DFT results

Ta4N3 (I4/mmm), interstitial Cu, vacancy-ordered rock-salt structure; PBEsol on r²SCAN geometries (remark: not checked against measurements); solution energy (against bulk Cu) 3.19 eV
cleavage of adsorbed SiBrN(CH3)2 into adsorbed SiN(CH3)2 and one Br adatom on the Si-terminated (021) face of TiSi2 in the C49 structure (lattice constants ordered a < c < b); harmonic transition-state theory on RPBE//rev-vdW-DF2; log10 of the forward rate constant in s⁻¹ (200 °C) 10.9; log10 of the forward rate constant in s⁻¹ (300 °C) 11.5; log10 of the forward rate constant in s⁻¹ (400 °C) 11.9; log10 of the backward rate constant in s⁻¹ (300 °C, per site at unit coverages) 4.4
Ni2Al3 (P-3m1), Li migration by the vacancy mechanism, on Ni's site, paired with a vacancy of Ni; PBEsol on r²SCAN geometries (remark: not checked against measurements); solute-vacancy binding energy (positive if they attract) 0.06 eV
ZnO (P63mc) with Pb on 6.25% of the Zn sites (2.6×10²¹ cm⁻³), periodic array of neutral dopants, at the undoped r2SCAN lattice, no spin-orbit coupling; TASK on r²SCAN geometries (remark: not checked against measurements; the conduction band edge is ill-defined); shift on doping of the lowest level into which the conduction band edge splits -1.959 eV; spectral weight of the lowest level into which the conduction band edge splits 30 %; shift on doping of the second-lowest level into which the conduction band edge splits 0.809 eV; spectral weight of the second-lowest level into which the conduction band edge splits 57 %
θ-alumina (C2/m), vacancy-N pair (V_Al–N_O), charge 0, spin 1, on the Al site with 4 O at a mean 1.77 Å and the O site with 3 Al at a mean 1.83 Å, about Cs symmetry, nucleus: Al with 4 O at 1.76 to 1.84 Å and 1 N at 2.30 Å, 2.3 Å from the atom with the most spin, mean of 2 alike; HSE06 (remark: the isotropic part lacks core polarization); principal ²⁷Al hyperfine value (smallest in size) -0.67 MHz; principal ²⁷Al hyperfine value (middle in size) -5.98 MHz; principal ²⁷Al hyperfine value (largest in size) -6.10 MHz
wurtzite aluminum nitride, vacancy-Be pair (V_N–Be_Al), overall spin moment 0 μB when the defect charge is 0, 1 μB when it is -1; DD-r²SCAN (remark: such values missed their lab check); relaxation energy (charge 0, from the geometry of charge -1) 0.88 eV; Huang Rhys factor (charge 0, from the geometry of charge -1) 16; effective phonon energy (charge 0, along the 0/-1 configuration coordinate) 48 meV; relaxation energy (charge -1, from the geometry of charge 0) 0.86 eV; Huang Rhys factor (charge -1, from the geometry of charge 0) 15; effective phonon energy (charge -1, along the 0/-1 configuration coordinate) 50 meV
4H-silicon carbide, B-As pair (B_C–As_Si), 4H polytype, charge +1, spin 1/2, on the quasi-cubic site of C and the quasi-cubic site of Si, about C1 symmetry, nucleus: C with 4 Si at 1.89 to 1.91 Å, 3.07 Å from the atom with the most spin, mean of 2 alike; r²SCAN on HSE06 geometries (remark: probably depends on the cell's size); net spin on the atom (in its Voronoi cell) 0.091 electrons
Ti at the bcc W Σ9 (221)[1-10] symmetric tilt GB, solute swapped for a W atom 0.2 Å from the plane of the boundary, one per 0.90 nm² of boundary area; r2SCAN (remark: this method missed its lab check); segregation energy from a substitutional site in bulk W (negative if bound) 0.04 eV
reaction Ir(hfac)(CO)2* → Ir(CF3C(O)CC(CF3)O)(CO)2* + H* on Ir(111) precovered with 1.2 hfac per nm², 1.61 nm² cell, hfac: hexafluoroacetylacetonate; RPBE//rev-vdW-DF2; activation barrier from the adsorbed reactant 1.70 eV; energy of the transition state relative to the gas-phase reactant 1.21 eV; energy of the transition state less that on the clean surface, both relative to the gas 0.28 eV
monoclinic zirconia, Mo interstitial defect; HSE06; distance from the Mo atom to its nearest neighbour, O (charge -1) 2.11 Å; distance from the Mo atom to its nearest neighbour, O (charge -2) 2.14 Å
MeOH adsorbed on diamond(111), with one H on each top C atom, molecular adsorbate, areal density 1.14 nm⁻²; rev-vdW-DF2//r²SCAN+rVV10 (remark: not checked against measurements); adsorption energy (negative if bound) -0.17 eV
surface reaction CH3OH* → CH3O* + H* on the (211) face of rhodium at an initial methylcyclopentadienyl (MeCp) coverage of 1.7 nm⁻², simulation cell of 1.78 nm² in the surface plane; harmonic transition-state theory on optB88-vdW//rev-vdW-DF2 (remark: the same calculation in rev-vdW-DF2 missed its lab check on clean surfaces' barriers; the layer has a lower arrangement that the search missed; any barrier to entering the layer is left out); log10 of the reaction probability per collision from the gas (300 °C, if the layer doesn't block it) -0.3
Mg on Ta's site in amorphous TaB2, mean over sites; PBEsol on r²SCAN geometries (remark: not checked against measurements; a learned potential made the glass; sites were chosen for an easy hop of the host's atom); binding energy to a neighbouring Ta vacancy (positive if they attract) 0.07 eV; barrier to hop into a neighbouring Ta vacancy 0.79 eV; activation energy of the vacancy hop relative to Ta's own (barrier difference less binding) -1.58 eV
TaB2 (P6/mmm), Ga migration by the interstitial mechanism; PBEsol on r²SCAN geometries (remark: not checked against measurements); migration barrier (within the (001) plane) 2.79 eV; upper bound on the migration barrier (in all three dimensions) 3.98 eV; solution energy at the highest saddle (against bulk Ga) 11.40 eV; energy of the true interstitial above the lowest form, where it takes a host atom's site 3.74 eV; migration barrier as a true interstitial, never resting on a host atom's site 0.32 eV
α-cristobalite SiO2(101) surface with 4.9 single silanol groups per nm², band of the symmetric C-H stretch of CH3 bonded to N (4 modes per cell) at the reacting site after the step O-Mo(NMe2)3* → O-MoH(NMe2)2* + MeN=CH2 (earlier: Mo(NMe2)4 binds at O-H and loses NMe2 as HNMe2), lateral cell size 1.6 nm²; rev-vdW-DF2 (remark: not checked against measurements; the product may have lower forms); infrared intensity (per cell, field normal to the surface) 79 km/mol
Si(110)/SiO2 system, Si dangling bond (backed by three Si, a centre of the Pb family) with N in place of the Si near the interface, 0.8 Å deep in Si, measured from interface 2; HISS (remark: one site in one model; shallow levels aren't counted); stable charge across the gap of Si 0.00 e